First-principles data

At the TASK level, an N vacancy near the interface of Si3N4 on the polar faces of GaN (5.1 Å into the amorphous Si3N4 from interface 1, the Ga face, (0001), of GaN against Si3N4) (remark: one site in one model; the glass itself may hold the carrier; includes a wider rearrangement of the stack; its rebonding leaves an atom further out short of a bond; the same calculation in HSE06 missed its lab check) shows a transition level above valence band of GaN (+3/+1) of 0.46 eV. According to HISS, an O vacancy with added 2 H near the interface of Al2O3 on GaN(0001) (1.1 Å into the amorphous Al2O3 from interface 1, the Ga face, (0001), of GaN against Al2O3) (remark: one site in one model; the same calculation in HSE06 missed its lab check) has a transition level above valence band of GaN (+2/0) of 2.74 eV.